First-principles data

* a-Si3N4 (F: 4.3 nm⁻², NH: 4.3 nm⁻²), reaction F* + MoCl5 → Cl* + MoFCl4, cell footprint 1.16 nm², gas pressure set to 10 Pa: transition-state theory on HSE06-D3(BJ)//r²SCAN+rVV10 (remark: r2SCAN+rVV10 missed its lab check on sticking probabilities; a lower path may exist; its edge-sharing tetrahedra may be unusually reactive; one patch of a glass that a learned potential made; the slab has a lower form; with estimated vibrations) log10 of the first-order rate constant for reaction of the adsorbed species, in s⁻¹, at 250 °C -1.3
* methylated a-SiO2 (SiOCH model) with 2.8 Si-CH3 and 1.4 OH per nm², reaction Ru(tmm)(CO)3 → Ru(tmm)(CO)2* + CO (Ru(tmm)(CO)3 = tricarbonyl(trimethylenemethane)ruthenium), cell footprint 1.45 nm², gas pressure set to 10 Pa: transition-state theory on HSE06-D3(BJ)//r²SCAN+rVV10 (remark: r2SCAN+rVV10 missed its lab check on sticking probabilities; one patch of a glass that a learned potential made; the slab may have a lower form; with estimated vibrations) log10 of the first-order rate constant for reaction of the adsorbed species, in s⁻¹, at 250 °C -4.7
* a-Al2O3 (7.2 OH/nm²), reaction InMe3 → InC2H6* + CH3* (InMe3 = trimethylindium), cell footprint 1.11 nm², gas pressure set to 10 Pa: transition-state theory on ωB97M-V//r²SCAN+rVV10 (remark: r2SCAN+rVV10 missed its lab check on sticking probabilities; includes a surface proton's move; one patch of a glass that a learned potential made; the slab has a lower form) log10 of the first-order rate constant for reaction of the adsorbed species, in s⁻¹, at 250 °C 8.1
* a-HfO2 (6.7 OH/nm²), reaction O-[C8H11O2Si]* + Hf(NMe2)4 → O-Hf(NMe2)3* + [C8H11O2Si]NMe2* (Hf(NMe2)4 = tetrakis(dimethylamido)hafnium) at a full inhibitor layer of trimethoxy(phenyl)silane (bound by SiPh(OMe)3 + H* → SiC8H11O2* + CH4O; 2.5 per nm²), cell footprint 1.19 nm², gas pressure set to 10 Pa: transition-state theory on HSE06-D3(BJ)//r²SCAN+rVV10 (remark: not checked against measurements; from a constrained structure, not a true saddle; one patch of a glass that a learned potential made; with estimated vibrations) log10 of the first-order rate constant for reaction of the adsorbed species, in s⁻¹, at 250 °C -38.2
* W (110), bare, reaction [C2H5S]* + HfCl4 → Cl* + [C2H5S]HfCl3* at a full inhibitor layer of ethanethiol (bound by EtSH → C2H5S* + ½ H2; 6.1 per nm²), less one molecule per cell,, cell footprint 1.48 nm², gas pressure set to 10 Pa: transition-state theory on optB88-vdW//r²SCAN+rVV10 (remark: not checked against measurements; from a constrained structure, not a true saddle; the top may be a constrained point on the way into the layer; with estimated vibrations) log10 of the first-order rate constant for reaction of the adsorbed species, in s⁻¹, at 250 °C 7.0